DFT results

PBEsol ΔSCF on r2SCAN+rVV10 geometries gives a C atom (in C9H16HfN2; bonded to 3 H and N; one of 3 alike) of the adsorbed product of the step O-Hf(C5H5)(NMe2)2* + H → O-Hf(C5H5)(NMe2)(NMeCH2)* + H2 (earlier: HfCp(NMe2)3 binds at O-H and loses NMe2 as HNMe2) on OH-terminated α-cristobalite SiO$_2$(101) bearing 4.9 single Si–OH groups per square nanometer (adsorption density 0.61 nm⁻²) (remark: not checked against measurements; the product may have lower forms) a core-level C 1s binding-energy shift (relative to C bonded to 3 H and N in gaseous HfCp(NMe2)3) of 0.31 eV.